[HSE06] HfZr2SnO8 (P-42m, No. 111): Zr3SnO8–Hf3SnO8 mixing energy (P-43m endmembers as reference) = 0.467 meV/atom